We ran HISS on the Al-for-In substitution in the near-interface region of an a-Al2O3/bixbyite In2O3(001) stack (located in bixbyite-type In2O3 at a distance of 6.6 Å from interface 1) (remark: one site in one model; shallow levels aren't counted) and found that its stable charge with the Fermi level at the VBM of bixbyite In2O3 is 2 e and its stable charge with the Fermi level at the CBM of bixbyite In2O3 is 0.00 e.